Calculated properties

Formula  Space group  Theory  Remark  ΔH_mix relative to WO3 (Pm-3m) and WS3 (Pm-3m) [meV/atom]
tetragonal WS2O  P4/mmm  PET-OMAD-S (machine-learned potential)  doubtful: the cell and its end members may not have kept one structure  -4.448